Calculated properties

Np2AsH2Se in P-3m1, trigonal by r²SCAN -> worst-axis resistivity scaling figure of merit ρ0 × λ 56.1 ×10⁻¹⁶ Ω m², transport spin polarisation 100 %
Sr2Au4Ga3Al in P-4m2, tetragonal by r²SCAN -> worst-axis resistivity scaling figure of merit ρ0 × λ 31.6 ×10⁻¹⁶ Ω m²
NiGa in C2/m, monoclinic by r²SCAN -> worst-axis resistivity scaling figure of merit ρ0 × λ 22.7 ×10⁻¹⁶ Ω m²
Au8Ge3Bi3 in C2/m, monoclinic by r²SCAN -> worst-axis resistivity scaling figure of merit ρ0 × λ 23.2 ×10⁻¹⁶ Ω m²